First-principles data

r2SCAN+U run on Cr1 F6 Na1 (space group R-3, no. 148), (101) slab finished: ionization potential = 8.7 eV
r2SCAN+U run on Ba2 Ni1 O6 Pt1 (space group Fm-3m, no. 225) finished: bulk modulus = 140 GPa
the study of adsorption in HSE06+D4 (starting from r2SCAN's structures) run on Ce1 O6 Ra2 Ru1 (space group Fm-3m, no. 225), (111) slab finished: adsorption energy of H2O by HSE06+D4 = -1.15 eV
r2SCAN meta-GGA run on NaSc6Hf2N9 (space group P-6m2), no spin finished: density = 6.05 g/cm³, cohesive energy = 6.48 eV/atom